According to PBEsol on rescaled r²SCAN geometries, I at a vacancy trap site in Pt (space group Fm-3m) (exposed to I2 gas at 1 bar, equilibrium vacancy population, compound formation suppressed) (remark: not checked against measurements; run without spin, though r2SCAN would give the crystal moments) has a log₁₀ solubility of I (I/host atomic ratio) at 100 °C of -31.3, a log₁₀ solubility of I (I/host atomic ratio) at 400 °C of -19.0 and a log₁₀ solubility of I (I/host atomic ratio) at 800 °C of -13.3.